Simulation summary

MoSi$_2$ in I4/mmm, No. 139 (C11b, tension ∥ [001], all other σ$_{ij}$ = 0) was studied in r2SCAN meta-GGA (remark: past the first instability in r2SCAN), where its lateral strain ε$_{lat}$ normal to the plane containing the load axis and [100] at 10% longitudinal tensile strain equals -1.6 %, its lateral strain ε$_{lat}$ normal to the plane containing the load axis and [100] at 12.5% longitudinal tensile strain equals -1.9 %, its lateral strain ε$_{lat}$ normal to the plane containing the load axis and [100] at 15% longitudinal tensile strain equals -2.2 %, its lateral strain ε$_{lat}$ normal to the plane containing the load axis and [100] at 17.5% longitudinal tensile strain equals -2.5 %, its lateral strain ε$_{lat}$ normal to the plane containing the load axis and [100] at 20% longitudinal tensile strain equals -2.8 % and its lateral strain ε$_{lat}$ normal to the plane containing the load axis and [100] at 22.5% longitudinal tensile strain equals -3.0 %.
Within DFT (PBEsol), rutile TiO2 with 1 Sn for Ti in 8 formula units ((101) film clamped to the lattice of MoO2, space group P1, the ideal rutile cell's axes, single domain at 0 K and fixed strain) (remark: the same calculation in r2SCAN+rVV10 missed its lab check; for one orientation of the dopants; the cell is polar, so this may be a frozen ferroelectric's response; undoped rutile TiO2 comes out much too soft) is found to have a smallest principal component of the static permittivity tensor of 70.0, an intermediate principal static dielectric constant of 84.7 and a largest principal static dielectric constant of 138.
The etch step (*Si)3SiH + HF(g) → (*Si)3SiF + H2(g) (HF replacing H) on Si(111) with one H on each top Si atom (lateral cell area of 1.15 nm²) was studied in ωB97M-V//r2SCAN+rVV10 with a CCSD(T) cluster correction (remark: r2SCAN+rVV10 missed its lab check on barriers), where its E$_a$ from the adsorbed state equals 1.65 eV, its transition state energy with respect to the separated reactants equals 1.55 eV and its E$_a$,rev (from the adsorbed products) equals 2.50 eV.
a free pair of neutral gallium and indium atoms (lowest-lying state found, unrestricted orbitals) was studied in scalar-relativistic Hartree-Fock (remark: unlike r2SCAN's), where its net unpaired electron count at an internuclear distance of 0.35 Å equals 2.
Within transition-state theory on optB88-vdW//r2SCAN+rVV10, MoOF4 adsorbed on a full inhibitor layer of bis(dimethylamino)dimethylsilane (bound by SiMe2(NMe2)2 → SiC4H12N* + C2H6N*; 1.1 per nm²) on TiN (100), bare (in-plane cell area 1.78 nm², pressure of the gas 10 Pa) (remark: not checked against measurements; its electronic state is in doubt; with estimated vibrations) is found to have a base-10 logarithm of the equilibrium fractional coverage of the intact adsorbate at 400 °C, without reactions of 0.0.
Nb at the Σ5 symmetric tilt grain boundary with [001] tilt axis and (310) GB plane in bcc Mo (optimal segregation site, A = 0.78 nm² per solute atom) was studied in r2SCAN meta-GGA, where its distance from the Nb solute to the nearest Mo atom equals 2.66 angstrom, its Bader charge of the niobium solute equals 0.67 e and its Nb solute Voronoi volume equals 17.8 Å3.
Within r2SCAN+rVV10, the reaction MoCl5 → MoCl4* + Cl* at a full inhibitor layer of (dimethylamino)trimethylsilane (bound by SiMe3(NMe2) + H* → SiC3H9* + C2H7N; 2.5 per nm²) on amorphous HfO$_2$ with 6.7 OH/nm² (lateral cell area: 1.19 nm²) (remark: one patch of a glass that a learned potential made) is found to have a q$_B$(reacting Hf, TS) from Bader charge analysis of 2.70 e, a q$_B$(reacting O, TS) from Bader charge analysis of -1.18 e, a q$_B$(reacting Mo, TS) from Bader charge analysis of 2.15 e and a q$_B$(reacting Cl, TS) from Bader charge analysis of -0.71 e.
Within rev-vdW-DF2, As substituting for one Sc atom at a depth of 4.9 Å in Al/Sc-terminated Al$_3$Sc(111) (As moves off-site on relaxation) is found to have an As z-coordinate relative to the top atoms of the clean slab (positive towards vacuum) of -4.33 angstrom, an As off-centering distance of 0.83 angstrom, a r(As–nearest Al) of 2.52 angstrom, a Bader charge on As of -1.82 e and a maximum atomic displacement d$_{max}$ in the host of 0.23 angstrom.
Within HSE06 ΔSCF on r2SCAN+rVV10 geometries, a Hf atom (in Cl3GeH2HfO3; bonded to O and 3 Cl, and to O of the surface) of the adsorbed product of the step Ge-O-H* + HfCl4 → Ge-O-HfCl3* + HCl (earlier: GeCl4 binds at O-H and loses Cl as HCl, then H2O replaces the grafted group's Cl with OH, releasing HCl (three times)) on α-cristobalite SiO$_2$(101) surface with 4.9 single silanol groups per nm² (at a coverage of 0.61/nm²) (remark: its lab check passed, but had no case like this; its calibration, in a metal, may not carry over; the product may have lower forms; less sure for a transition metal in a compound) is found to have a Hf 4f7/2 core-electron binding energy (CEBE) from the adsorbate-free substrate's vacuum level on a scale anchored to one measured line of 23.12 eV.
Within RPBE ΔSCF on r2SCAN+rVV10 geometries, a C atom (in C14H17Ru; bonded to 3 H and C) of the adsorbed product of the step Ru(EtCp)2 → C14H17Ru* + H* (Ru(EtCp)2 dissociates at a C-H bond of an ethyl's CH3) on bare Ru(0001) slab (at a coverage of 0.99/nm²) (remark: its lab check passed, but had no case like this; the product may have lower forms; the hole is probably overscreened in this small cell; a charge-transfer final state, so the main line may lie higher) is found to have a C 1s binding energy (referenced to the Fermi level, calibrated to one measured line) of 285.91 eV.
single Ti atom on freestanding 1H-MoSe$_2$ monolayer with one Se vacancy in the top Se layer was studied in RPBE on r2SCAN+rVV10 geometries (remark: the same calculation in r2SCAN+rVV10 missed its lab check), where its adsorption energy at the most stable site, relative to the isolated atom (positive = bound) equals 4.81 eV, its energy at the top of the pass-through barrier, relative to the atom far from the sheet equals -1.13 eV, its most favorable site energy, adatom on the perfect sheet as reference equals -3.22 eV and its E$_{TS}$ for penetration vs. adatom on the pristine sheet equals 0.47 eV.
2L H-MoTe$_2$ (parallel, AbA BcB) (P$_⊥$ = 1 GPa, sites bottom → top, anions uppercase) was studied in rev-vdW-DF2 (remark: not checked against measurements), where its valence band edge E$_v$ relative to the vacuum above the top surface equals -4.978 eV and its energy of the conduction band bottom with the top-side vacuum level set to zero equals -4.088 eV.
Within r2SCAN meta-GGA, Ba-doped tetragonal (P42/nmc) ZrO$_2$ with Ba on 9.38% of cation sites and compensating vacancies on 4.69% of O sites (fully relaxed Zr$_{29}$Ba$_3$O$_{61}$ supercell, one special quasi-random structure) (remark: not checked against measurements; the tetragonal cell is distorted, and is tetragonal only on average) is found to have a shortest edge length of the pseudo-cubic unit cell of 5.164 angstrom, a median of the three pseudocubic lattice parameters of 5.191 angstrom and a longest cell edge in the pseudocubic setting of 5.226 angstrom.
An O atom (bonded to 2 In and 1 Zn; 3.82 Å from the defect) at an O vacancy holding one H (charge +1; as H on metal; the missing O was bonded to 4 In; nearest metals In at 2.0 Å, In at 2.3 Å, In at 2.6 Å, In at 2.7 Å and Ga at 3.4 Å) in a-InGaZnO (In:Ga:Zn = 10:1:1) was studied in r2SCAN meta-GGA (remark: such values missed their lab check; a learned potential made the glass), where its C_Q(¹⁷O) equals 4.06 MHz and its electric field gradient asymmetry parameter equals 0.86.
A C atom (in CH3; bonded to 3 H, and to Ge of the surface) of reacted AlMe3 (split into C2H6Al (on Ge) and CH3 (on Ge)) on bare Ge(100) slab with p(2×2) dimer buckling (at a coverage of 0.78/nm²) was studied in HSE06 ΔSCF on r2SCAN+rVV10 geometries (remark: not checked against measurements; other products may be lower), where its ΔE$_B$(C 1s) relative to gaseous Me3Al (reference C bound to 3 H and Al) equals -0.92 eV.
Within r2SCAN+rVV10, the reaction AlI* + F* + HI(g) → AlI2* + HF(g) at a top Al atom (originally bonded to 3 F and 3 O) on fluorinated α-Al2O3(0001), with 10.2 F per nm² (in a rebuilt form of the surface, 1.37 nm² cell) (remark: not checked against measurements; a state may be metastable; the starting site has a lower form; the surface has many rebuilt forms, and lower ones may exist) is found to have a ligand uptake energy (negative = exothermic) of 0.41 eV.
The reaction O-H* + Ru(cymene)(chd) → O-Ru(cymene)(chd·H)* (Ru(cymene)(chd) = (1,3-cyclohexadiene)(p-cymene)ruthenium) on Cu native-oxide surrogate, Cu$_2$O(100) with 5.6 bridging OH per square nanometer (lateral cell area: 1.43 nm²) was studied in r2SCAN+rVV10 (remark: not checked against measurements), where its reaction energy with the products still adsorbed, referenced to the separated reactants equals -0.66 eV.
The etch step CH3F(g) → CH3 (on 2 Cu) + F (on 2 Cu) (CH3F breaking its C-F bond) on bare Cu(100) (1.01 nm² cell) was studied in rev-vdW-DF2//r2SCAN+rVV10 (remark: not checked against measurements), where its initial-state adsorption energy E$_{ads}$ (negative values indicate binding) equals -0.18 eV and its ΔE from the separated reactants to the product equals -0.64 eV.
The reaction Al-N + H2O → Al-OH + H-N of one molecule with one Al-N bond in Al$_3$O$_3$N in the amorphous state (for one 1.87 Å bond picked to give a low-energy transition state, where N bonded to 4 Al (at 87°, 116° and 129° to the bond) is displaced from Al bonded to 3 O and 1 N) was studied in PBE0-D3(BJ) on r2SCAN+rVV10 geometries (remark: not checked against measurements; a learned potential made the glass; other bonds change too; the search is unsure in glasses with a metal), where its energy of the pre-reaction complex relative to the gas-phase molecule and the bare glass equals -0.14 eV.
GeCl(NH$_2$)$_3$ → Ge(NH$_2$)$_3$ + Cl (gas phase) was studied in r2SCAN-D4//ωB97X-D3(BJ) (remark: not checked against measurements), where its BDE at 0 K equals 4.14 eV.
Within CCSD(T)//ωB97X-D3(BJ), Mo(CO)(PF$_3$)(g) dissociating to Mo(CO)(g) and PF$_3$(g) (remark: not checked against measurements; some of this molecule's thresholds have a large triples correction; a ground state's spin is unsure) is found to have a BDE at 0 K of 1.60 eV.
Within HSE06 + Boltzmann transport with a constant mean free path, TlCu$_4$Se$_3$ in P4/mmm, No. 123 (cell and coordinates from the r²SCAN meta-GGA) (remark: not checked against measurements) is found to have a transverse ordinary magnetoresistance Δρ/ρ$_0$ (three-axis mean, B × mean free path = 100 T·nm) of 1.3 %, a transverse ordinary magnetoresistance Δρ/ρ$_0$ (three-axis mean, B × mean free path = 1000 T·nm) of 54 %, an orbital magnetoresistance with field parallel to current (average of three axes, B times mean free path = 100 T nm) of 0.74 % and an orbital magnetoresistance with field parallel to current (average of three axes, B times mean free path = 1000 T nm) of 26 %.
Within RPBE, Co(0001)-supported Pt3 cluster (lowest-energy 3D or upright configuration) is found to have a shortest Pt-Pt distance in the cluster of 2.52 angstrom, a minimum distance to surface Co atoms of 2.40 angstrom, a total Bader charge of the cluster of -0.93 e, a net spin magnetisation of the cluster by Hirshfeld partitioning of 1.3 μB and a cluster adhesion energy referenced to the unrelaxed gas-phase cluster in its supported shape (positive means bound) of 6.37 eV.
Within PBEsol (partly with r2SCAN force constants) + T-matrix and Boltzmann transport, a Ge$_\text{Ga}$ center in ZnInGaO$_4$ in R3m, No. 160 (ordered structure, charge state +1, phonon-carrier scattering neglected, directionally averaged) (remark: the same calculation in r2SCAN missed its lab check on dopants that give free carriers; the defect's scattering is probably a little low; the real, disordered material conducts heat much less well) is found to have a lattice contribution to the thermal conductivity at 300 K with 1 × 10¹⁷ defects per cm³ of 23.2 W m-1 K-1, a phonon thermal conductivity at 300 K and a defect density of 1 × 10¹⁸ cm⁻³ of 23.2 W m-1 K-1, a phononic thermal conductivity at 300 K with 1 × 10¹⁹ defects per cubic centimetre of 23.2 W m-1 K-1, a κ$_{latt}$(300 K) at a defect concentration of 1×10²⁰ cm⁻³ of 22.8 W m-1 K-1 and a phononic thermal conductivity at 300 K with 1 × 10²¹ defects per cubic centimetre of 20.1 W m-1 K-1.